Simulation summary

Q: What does DFT (r2SCAN) give for Re2Ac3O10 [C2/m]?
A: The distance to the convex hull is 0.0 meV atom⁻¹, the crystal binding energy relative to isolated atoms is 6.47 eV per atom, the calculated density is 9.45 g cm⁻³ and the E_form (SOC) is -2.855 eV per atom.

Q: What does DFT (r2SCAN) give for Sr2Pt4As3 [I-4m2]?
A: The ΔEf is -0.91 eV per atom.